DFT results

Within r²SCAN+SOC, Pd substituting for In in InTe (indium monotelluride) (Fm-3m, No. 225) (on 1 of 27 sublattice sites) is found to have a DOS near E_F (about ±0.4 eV) of 0.431 states/eV per atom. Within GGA-PBEsol, a neutral Ge-on-Si antisite (site 2 of 2) in SnGe3Si (Cm) (30-atom cell) (remark: doubtful: it relaxed to a cell whose proportions differ from the given one's by over 8%) is found to have a DOS near E_F (about ±0.4 eV) of 0.077 states/eV per atom. Within mBEEF, Ge2Hf3 (P4/mbm, No. 127) is found to have a DOS near E_F (about ±0.4 eV) of 0.653 states/eV per atom. N substituting for C in C2PS3Y6 (C2/m, No. 12) (on 1 of 6 sublattice sites) was studied in r²SCAN, where its DOS near E_F (about ±0.4 eV) equals 0.200 states/eV per atom.